According to rev-vdW-DF2, interstitial S inside the layer in free-standing monolayer MoS2 (2H) under 4% biaxial tension (remark: the same atoms are lower as another defect; not checked against measurements) has a ΔHf for q = 0 with α-S as the reservoir of 4.13 eV, an E_form of the neutral defect, Mo-rich of 5.40 eV and an E_form of the neutral defect, S-rich of 4.13 eV.